| Compound | Space group | Case | Theory | Remark | Result |
|---|---|---|---|---|---|
| AlN in the flat-layer P6_3/mmc-type hexagonal structure (planarity imposed), 16.7% of cation sites occupied by Y | - | Al₄₀Y₈N₄₈ SQS supercell, one configuration, coherent with wurtzite (0001) at -3% biaxial strain | r2SCAN+rVV10 | - | Bader charge of Al (average) 2.48 e; Bader charge of Y (average) 2.00 e; Bader charge of N (average) -2.40 e |
| bond cleavage in BH₃* to yield BH₂* and H* on Ru(0001) with an acetylacetonate adlayer of 2.5 ligands nm⁻² | - | 1.59 nm² cell, acac: acetylacetonate | rev-vdW-DF2 | - | boron-hydrogen distance in the activated complex (bond being broken) 2.21 angstrom; magnitude of the TS imaginary frequency with the slab atoms held fixed 291 cm-1; net adsorbate charge at the transition state from Bader analysis -0.36 e; zero-point energy correction to the forward activation energy -0.09 eV |
| reaction Ni(CH2CHCH2)(Cp)* → Ni(CH2CHCH2)* + (Cp)* on Al/Ni-terminated NiAl(110) precovered with 12.8 Al per nm² | - | simulation cell of 0.94 nm² in the surface plane | harmonic transition-state theory on rev-vdW-DF2 | this method missed its lab check on clean surfaces' barriers; the surface itself rearranges; DFT didn't follow the whole path | log10 k_b (s⁻¹ per site, unit coverages) at 300 °C -11.9 |
| gas-phase DEA reaction GaFCl₂ + e⁻ → GaCl₂⁻ + F | - | - | B2GP-PLYP-D3(BJ)//ωB97X-D3(BJ) | not checked against measurements | thermochemical reaction threshold ΔE(0 K) 2.14 eV |
| a free-standing (101) film of 12 cation layers cut from polar orthorhombic (Pca21) Hf0.5Zr0.5O2 | - | polar axis c, Hf and Zr in alternate planes, with 1 × (F⁻ added on the positive face and O replaced by F on the negative face) per 37 Å² cell | r2SCAN+rVV10 | not checked against measurements | mid-film polar off-centering as a proportion of bulk, measured along the bulk off-centering direction 108 %; mid-film cation–anion polar displacement (in-plane magnitude) 0.220 angstrom; mid-slab polar offset of cations from anions in the direction of the positive surface 0.220 angstrom |
| CH₂CHCHCCH₂* -> CH₂CCHCCH₂* + H* on PtSi(011) with Si termination, in the b < a < c setting | - | - | optB88-vdW//rev-vdW-DF2 | the same calculation in rev-vdW-DF2 missed its lab check | forward barrier E_a,fwd, referenced to the adsorbed reactant 1.91 eV; TS energy vs. gas-phase reactant -1.02 eV |
| non-crystalline Si₃N₄ with 4.3 surface NH₂ and 4.3 surface NH per square nanometer | - | reaction [C5H7O2]* + WF6 → F* + [C5H7O2]WF5 at a full inhibitor layer of acetylacetone (enol) (bound by Hacac + NH2* → C5H7O2* + NH3; 3.4 per nm²), 1.16 nm² periodic slab, gas held at 10 Pa | transition-state theory on HSE06-D3(BJ)//r2SCAN+rVV10 | not checked against measurements; a higher saddle may lie on the way; an unconfirmed saddle; its edge-sharing tetrahedra may be unusually reactive; one patch of a glass that a learned potential made; the slab has a lower form; with estimated vibrations | common logarithm of the net per-site reaction rate in s⁻¹ at 250 °C, competition from other reactions ignored -29.6; common logarithm of the net per-site reaction rate in s⁻¹ at 400 °C, competition from other reactions ignored -22.8; common logarithm of the net per-site reaction rate in s⁻¹ at 550 °C, competition from other reactions ignored -18.5 |
| bare rutile-phase TiO₂(110) slab | - | etch step *Ti + *OH + HCl(g) → *Ti-Cl + H2O(g) (HCl turning OH into H2O; once the site has reacted with 1 HCl), lateral cell area of 1.15 nm² | r2SCAN+rVV10 | not checked against measurements; a better way to the gas may need less; no saddle was found; sensitive to the slab's thickness | effective activation energy E_a,eff (largest uphill climb from any state to a later one, desorption included) 1.94 eV |
| non-crystalline HfO₂ with 6.7 surface OH groups per square nanometer | - | reaction [C2H5S]* + Hf(NMe2)4 → NMe2* + [C2H5S]Hf(NMe2)3 (Hf(NMe2)4 = tetrakis(dimethylamido)hafnium) at a full inhibitor layer of ethanethiol (bound by EtSH + OH* → C2H5S* + H2O; 3.3 per nm²), less one molecule per cell,, lateral cell area: 1.19 nm² | r2SCAN+rVV10 | not checked against measurements; in the adsorbed product the ligand only bridges to the surface; one patch of a glass that a learned potential made | reaction energy to the adsorbed products, relative to the separated reactants -1.03 eV |
| Si(100)-(2×1), with one H on each dimer atom | - | etch step H2O2(g) → H2O (near the surface, with no covalent bond to it) + O (on the site's own Si and its neighbour Ge), with the surface's Si-Ge (the named bond) parted (the first reaction of H2O2 near the Si-Ge dimer bond of (*Ge)2(*GeH)SiH; Ge in place of three of the site's Si neighbours), 1.18 nm² cell | transition-state theory on HSE06-D3(BJ)//r2SCAN+rVV10 | r2SCAN+rVV10 missed its lab check on barriers; another bond may react more easily | lg(r/s⁻¹) per free surface site at 25 °C, starting from the gas at a pressure of 1 Torr -12.2; lg(r/s⁻¹) per free surface site at 250 °C, starting from the gas at a pressure of 1 Torr -5.9; lg(r/s⁻¹) per free surface site at 600 °C, starting from the gas at a pressure of 1 Torr -2.3; log10 of the first-order rate constant in s⁻¹ for reaction of the adsorbed reactant at 25 °C -5.3; log10 of the first-order rate constant in s⁻¹ for reaction of the adsorbed reactant at 250 °C 2.0 |
| AlHf | Cmcm, orthorhombic | Al excess of 0.2 at.% | RPBE + dilute-defect thermodynamics | the same calculation in r2SCAN missed its lab check on diffusion in compounds; a lower path may exist | effective activation energy for diffusion via Al vacancies along the b axis at 300 °C (formation + migration) 7.56 eV; effective activation energy for diffusion via Hf vacancies along the b axis at 300 °C (formation + migration) 4.06 eV; effective activation energy for diffusion along b via the Al antisite-vacancy pair at 300 °C (formation + migration) 3.79 eV; effective activation energy for diffusion along b via the Hf antisite-vacancy pair at 300 °C (formation + migration) 6.94 eV; Q_eff for b-axis diffusion via divacancies at 300 °C, E_f + E_m 6.31 eV; effective Arrhenius activation energy at 300 °C for interstitial diffusion of Hf along [010], defect formation included 6.16 eV |
| silver (100) surface, bare before adsorption, with 18.1 × 10¹⁴ Cl atoms/cm² adsorbed | - | lateral cell area of 1.33 nm² | r2SCAN+rVV10 | a rebuilt layer, which a real surface needn't reach | initial mean Bader charge of surface Ag later bonded to 2 added Cl 0.02 e; final-state mean Bader charge of surface silver bonded to 2 added Cl 0.23 e; mean Ag–Ag back-bond length before modification, for back bonds that stay intact, surface Ag bonded to 2 of the added Cl 2.884 angstrom; final mean length of surviving Ag–Ag back bonds at surface Ag coordinated by 2 added Cl 2.882 angstrom |